Computed values

When hexafluoroacetylacetone (enol) adsorbed on bare Cu(111) (0.88 nm² cell, gas at 10 Pa) is calculated with transition-state theory on rev-vdW-DF2//r2SCAN+rVV10 (remark: this method missed its lab check on desorption), the log10 of the equilibrium fractional coverage by the intact molecule, ignoring reactions (250 °C) is -13.3.
We ran HISS on interstitial H in amorphous In-Ga-Zn oxide (In:Ga:Zn = 2:1:3) (162-atom sample no. 4, Fermi level at the conduction band minimum, against ½H2) (remark: a learned potential made the glass; not checked against measurements; the trap may ionise in a larger cell) and found that its formation energy at the most stable site (charge -1, as a hydroxyl beside two trapped electrons) is -0.07 eV.
When a Hf atom (in Cl3Hf; bonded to 3 Cl, and to 3 O of the surface) of the adsorbed product of the step O-H* + HfCl4 → O-HfCl3* + HCl on O-terminated TiN(111) (1 ML of O on the sites of the next N layer, with H on one third of the O atoms) (coverage 1.08 × 10¹⁴ cm⁻²) is calculated with PBEsol ΔSCF on r2SCAN+rVV10 geometries (remark: its lab check passed, but had no case like this; an idealized termination; its calibration, in a metal, may not carry over; the product may have lower forms; less sure for a transition metal in a compound), the core-level Hf 4f7/2 binding energy (from the Fermi level, calibrated to one measured line) is 16.40 eV.
We ran HSE06 hybrid DFT on an interstitial O2 molecule in amorphous In-Ga-Zn oxide (In:Ga:Zn = 4:1:1) (site next to a void, relaxing at q = 0 to triplet O2 with no O–metal bonds) (remark: a learned potential made the glass; not checked against measurements, and a related check on crystals missed; one site in one model) and found that its transition level below conduction band (0/-2) is 0.77 eV, its transition level below conduction band (0/-1) is 0.75 eV and its transition level below conduction band (-1/-2) is 0.78 eV.
When bromine at the arsenic position in B3 AlAs is calculated with HSE06 hybrid DFT (remark: a charge may not be stable), the emission width at 300 K (hole capture at charge +1) is 0.39 eV.
When N on O's site next to N on O's site in wurtzite ZnO (P63mc) (charge +1, spin 1/2, about C1 symmetry) is calculated with DD-PBE0 on HSE06 geometries (remark: this charge is never the stable one), the net spin on all the N atoms is 0.79 electrons, the net spin on all the O atoms is 0.07 electrons and the net spin on all the Zn atoms is 0.14 electrons.
We ran r2SCAN + one-dimensional multiphonon theory with HSE06 coupling on the antimony-gold pair (Sb_Si–Au_Si) in diamond cubic Si (spin-polarized, total moment 2 μB at charge state 0 and 1 μB at charge state -1) (remark: the spin is unsure; the carrier changes its orbital on the way; from an extrapolated curve; such values missed their lab check badly, and real capture can be far faster) and found that its direct multiphonon capture cross-section at 300 K (electron capture at charge 0) is 4.1e-16 cm².
We ran B2GP-PLYP-D3(BJ)//ωB97X-D3(BJ) on the gas-phase dissociation MoCpH(CO) → MoCp(CO) + H (remark: not checked against measurements; a ground state's spin is unsure; spin-contaminated) and found that its bond dissociation energy at 0 K is 2.69 eV.
We ran transition-state theory on r2SCAN+rVV10 on one NH3 molecule in P-doped amorphous SiO2 (PSG) with eight Si atoms for every P atom (simulation cell Si32P4O74) (one amorphous cell, at its Si7P2O9 ring bottleneck, nearest atom 2.32 Å from the center in the gas-free matrix, minimum penetrant–matrix distance H–O 2.05 Å) (remark: not checked against measurements; the glass is a bond-switching model; uncertain by an order of magnitude or more; a real film may be far more permeable) and found that its log10 of the permeability in mol/(m s Pa) (that cell's, dilute gas, 200 °C) is -17.3, its log10 of the permeability in mol/(m s Pa) (that cell's, dilute gas, 400 °C) is -16.7 and its log10 of the permeability in mol/(m s Pa) (that cell's, dilute gas, 900 °C) is -15.9.
When Ni on Si's site in 4H-SiC (P63mc) (4H polytype, charge -1, spin 3/2, on the hexagonal site of Si, about C3v symmetry, nucleus: Si with 4 C at 1.88 to 1.89 Å, 6.17 Å from the atom with the most spin, mean of 3 alike) is calculated with HSE06 hybrid DFT, the net spin on the atom (in its Voronoi cell) is 0.002 electrons and the net p spin on the atom (in its PAW sphere) is 0.001 electrons.
We ran transition-state theory on rev-vdW-DF2//r2SCAN+rVV10 on the reaction [C5H7O2]* + Hf(MeCp)2Me(OMe) → Me* + [C5H7O2]Hf(MeCp)2(OMe)* (Hf(MeCp)2Me(OMe) = methoxo(methyl)bis(methylcyclopentadienyl)hafnium) at a full inhibitor layer of acetylacetone (enol) (bound by Hacac + OH* → C5H7O2* + H2O; 3.3 per nm²) on a-HfO2 slab with 6.7 surface OH per nm² (10 Pa gas pressure, 1.19 nm² cell) (remark: not checked against measurements; an unconfirmed saddle; one patch of a glass that a learned potential made; with estimated vibrations) and found that its Arrhenius activation energy of the reaction from the adsorbed state (250 °C) is 2.16 eV, its log10 of the rate constant of the reaction from the adsorbed state in s⁻¹ (250 °C) is -9.9 and its log10 of the forward rate per site in s⁻¹, ignoring the reverse reaction (250 °C) is -19.2.
We ran rev-vdW-DF2 on CH2 adsorbed on CsCl-type RuSi(110) with Ru/Si termination and found that its shortest bond from adsorbate C to surface Si is 1.85 Å, its shortest bond from adsorbate C to surface Ru is 2.18 Å, its shortest bond from adsorbate H to surface Ru is 1.94 Å and its longest C-H bond length within the adsorbate is 1.16 Å.